Computed values

Within LAK, ordered In0.5Ga0.5N (space group P-4m2, #115) is found to have a volume of 13.9 Å³ per atom.

Within r2SCAN+rVV10, Sn2SiC (space group R3m) (at 4 GPa) is found to have a change in volume of -4.987 %.

CaSn2ZnO4 (space group P4mm) was studied in AM05 (remark: doubtful), where its electron effective mass equals 0.59 electron masses.

Re4S3Se3Te2 (space group Pm, #6) was studied in PBE+D3(BJ), where its density of states within about 0.4 eV of the Fermi level equals 0.300 states/eV per atom.

Within r²SCAN, HfPN3 (space group Amm2, #38) is found to have a bulk modulus of 185 GPa.

CdSiN2 (space group R3m) was studied in PBE+D3(BJ), where its density equals 5.733 g/cm³, its mean distance to the nearest neighbour equals 1.834 Å, its lattice constant a equals 3.133 Å, its lattice constant c equals 17.22 Å and its mean distance from the Cd site to its 4 nearest neighbours equals 2.193 Å.

CsAlSiO4 (space group Pnc2, #30) was studied in DFT-LDA, where its formation energy equals -3.06 eV per atom.

Within GGA-PBE, RuCo (space group C2/m) (+1.5% uniaxial strain along [010]) is found to have a lattice constant a of 9.348 Å, a lattice constant b of 2.687 Å, a lattice constant c of 4.449 Å, a density of 10.76 g/cm³, a mean distance to the nearest neighbour of 2.536 Å and a shortest distance from Co to its first shell of neighbours of 2.516 Å.

Within PET-MAD-S 1.6 (machine-learned potential), TaNbP2 (space group Imm2) (+1% biaxial strain in the (001) plane) is found to have an energy relative to the unstrained cell of 3.087 meV/atom and a mean in-plane stress, positive in tension of 3.093 GPa.

Within DFT-LDA, TaMnPtAl (space group F-43m, #216) is found to have a magnetic moment of 0.06 μB per atom.

antifluorite K2ReBr6 (ε_biax = +2% in the (111) plane, all other strains zero) was studied in HSE06@PBE (remark: not the ground state), where its magnetic moment equals 0.33 μB per atom.

G-phase Ti6Ni16Ge7 (+3.6% equibiaxial strain in (110)) was studied in AM05, where its density of states within about 0.4 eV of the Fermi level equals 0.751 states/eV per atom.